DFT results

cubic PdNbTi2 (210) in Fm-3m
functional: r²SCAN
surface energy per unit area: 2.2 J m-2

cubic Ca3AsN
functional: G0W0 from r2SCAN (with r2SCAN's spin-orbit coupling added)
smallest direct bandgap in single-shot GW (G₀W₀) with spin–orbit effects: 1.91 eV
calculated energy of the minimum direct gap above Eg in G₀W₀ with SO coupling: 0.00 eV